Computed values

[r2SCAN meta-GGA] Mn-Co-Al compound MnCo₂Al₃ [P-3m1]: cell volume per atom = 12.3 Å³/atom
[r2SCAN+DMFT at 600 K with a fixed double counting] manganese niobium telluride MnNb₄Te₄ [P4/m], double counting: fixed, bands: r2scan, kelvin: 600: spectral weight on magnetic ions normalised to the total at the poorer edge of the DMFT energy gap, assigned 0 if there is no gap or a broad band sets it = 0.00 %
[r2SCAN meta-GGA] Co₂SiB(011) surface [P2₁]: surface energy γ = 2.12 J m-2
[r2SCAN meta-GGA] Cr2TiGeSe6 [Fdd2]: site magnetic moment (max.) = 2.94 Bohr magnetons, saturation magnetization = 0.32 T, FM stabilisation energy against the most favourable competing order = 17 meV per magnetic atom
[r2SCAN+rVV10] Pb2TiO4 [P4/nmm]: formation energy from the elements = -1.98 eV/atom
[PET-MAD, harmonic, on a structure that the potential relaxed and DFT didn't] scandium indium nitride Sc₃InN₄ [P4/nmm]: minimum optical mode frequency at Γ from a machine-learning force field (MLFF, imaginary modes negative) = 19 cm⁻¹, MLIP highest zone-center phonon frequency without the non-analytical correction = 626 cm⁻¹, phonon ω_min over cell-doubling q (ML potential, < 0 if imaginary) = 9 cm⁻¹, largest imaginary phonon frequency from a machine-learning potential (given as negative, 0 if none) = 0 cm⁻¹, phonon ω_max (MLIP) = 640 cm⁻¹, average phonon frequency from a machine-learning interatomic potential = 352 cm⁻¹
[r2SCAN+U] Ni3O4 [C2/m]: total magnetic moment per atom = 0.00 μ_B/atom
[r2SCAN meta-GGA] lanthanum cobalt germanide LaCoGe [I4₁md]: K_0 = 74 GPa